Computed values

compound  symmetry  system  functional  remark  result
Pd2Co3In3  P-62m  constrained to the Pd2Au3In3 lattice  vdW-DF-C09  -  spin polarisation near the Fermi level -69.97 %; largest spin moment on one atom 1.675 μB
LaDyCu2Si2  P-3m1  -  HISS  -  spin polarisation near the Fermi level -83.48 %; largest spin moment on one atom 4.677 μB
Sr2CuGe  R3m  -  r2SCAN  -  spin polarisation near the Fermi level -3.28 %; largest spin moment on one atom 0.034 μB; Poisson's ratio (Hill average) 0.308; longitudinal speed of sound in a polycrystal 2.968 km/s; transverse speed of sound in a polycrystal 1.562 km/s; elastic Debye temperature 162.1 K
V3Cr2C2N3  R3m  -  rSCAN  -  spin polarisation near the Fermi level 44.67 %; largest spin moment on one atom 2.841 μB
TiCr2VC2  P63/mmc  constrained to the TiCr2AlC2 lattice  PBEsol  -  spin polarisation near the Fermi level 0.66 %
GaCoF6  R-3  -  LDA+U  -  spin polarisation near the Fermi level -100 %; largest spin moment on one atom 3.211 μB
Mg4MnPd5  P4/mmm  -  MS-B86bl  not the ground state  spin polarisation near the Fermi level -6.78 %; largest spin moment on one atom 4.111 μB
Hf3FeIr2  P4/mmm  -  r2SCAN  -  spin polarisation near the Fermi level 28.75 %; largest spin moment on one atom 1.686 μB
CoIn4Cu5  P3m1  -  SOGGA  doubtful  spin polarisation near the Fermi level -34.03 %
Ti2WPt3  P3m1  under an applied pressure of 3 GPa  r2SCAN  -  spin polarisation near the Fermi level 18.44 %; largest spin moment on one atom 0.661 μB
Li4MnPd5  P4/mmm  -  PBEsol  not the ground state  spin polarisation near the Fermi level -7.96 %; shear modulus (Hill average) 37.98 GPa; Young's modulus (Hill average) 100.5 GPa; elastic constant C11 121.5 GPa; elastic constant C12 80.08 GPa; elastic constant C13 80.45 GPa
Mn5Fe2Co3  P4/mmm  -2% biaxial strain in the (100) plane  PBEsol  -  spin polarisation near the Fermi level 74.87 %; largest spin moment on one atom 2.596 μB; energy relative to the unstrained cell 7.823 meV/atom; mean in-plane stress, positive in tension -5.571 GPa
SrEu4Ag5  P4/mmm  constrained to the SrCa4Ag5 lattice  PBEsol  -  spin polarisation near the Fermi level 49.07 %; shear modulus (Hill average) 20.12 GPa; Young's modulus (Hill average) 53.28 GPa; elastic constant C11 67.40 GPa; elastic constant C12 42.82 GPa; elastic constant C13 42.17 GPa
TiMoS2Te2  P-6m2  -  LDA  -  spin polarisation near the Fermi level 17.48 %
NbMnIn  P63/mmc  -  HISS  doubtful  spin polarisation near the Fermi level 6.58 %
Hf2MnAu9  P4/mmm  constrained to the Nb2MnAu9 lattice  PBEsol  -  spin polarisation near the Fermi level -17.84 %; largest spin moment on one atom 4.197 μB
Y2TiAu6  P6/mmm  -  HISS  -  spin polarisation near the Fermi level -9.03 %; largest spin moment on one atom 1.466 μB
CeRu2As2  I4/mmm  +2% biaxial strain in the (001) plane  PBEsol  -  spin polarisation near the Fermi level 56.03 %; largest spin moment on one atom 0.376 μB; energy relative to the unstrained cell 12.10 meV/atom; mean in-plane stress, positive in tension 5.550 GPa
FeCo3Al2  P4/mmm  -  WC  doubtful  spin polarisation near the Fermi level 29.87 %
Ca3Fe2O5F2  I4/mmm  -  PBEsol  -  spin polarisation near the Fermi level -36.66 %; largest spin moment on one atom 2.820 μB
Ni2Cu3  Immm  -1% equibiaxial strain in (100)  PBEsol  doubtful  spin polarisation near the Fermi level -20.86 %
CoNi5Cu4  P4/mmm  -1.6% uniaxial deformation along [100]  PBEsol  doubtful  spin polarisation near the Fermi level -32.62 %
MnFeNi4Ga2  P4/mmm  -  AM05  -  spin polarisation near the Fermi level -53.99 %; largest spin moment on one atom 3.283 μB
Y2Mn3NiSi4  P-4m2  -  HISS  doubtful  spin polarisation near the Fermi level -27.04 %